Calculated properties

beta-Si3N4 (space group P63/m), Pt on Si's site, charge -3, spin 1/2, about C1 symmetry, nucleus: N with 2 Si at 1.66 to 1.67 Å and 1 Pt at 2.16 Å, 2.16 Å from the atom with the most spin / PBEsol on HSE06 geometries / isotropic ¹⁴N hyperfine coupling a 58.6 MHz / axial ¹⁴N hyperfine coupling b (A∥ = a + 2b) 9.02 MHz / quadrupole coupling eQVzz/h of ¹⁴N -2.47 MHz / net spin on the atom (in its Voronoi cell) 0.195 electrons